Computed values

formula, symmetry, system, method, remark, result, experimental value
AuSi₇C₈, Cm, dopants close together, r²SCAN+rVV10, -, calculated widest gap near the Fermi level 0.835 eV; calculated gap between filled and empty levels 0.000 eV, -
Pb₃SnSSe₃, Amm2, -, HISS+SOC, -, calculated gap between filled and empty levels 0.035 eV, -
PdNi (11-20), P3m1, film thickness 7.9 Å, WC, doubtful: it includes the strain energy of another functional's geometry, surface energy 2.20 J/m², -
chalcopyrite AgGaS2, I-42d, "Ge substituting for S, 1 in 16", HSE06, doubtful, calculated widest gap near the Fermi level 0.797 eV, undoped AgGaS2 (I-42d): band gap 2.73 eV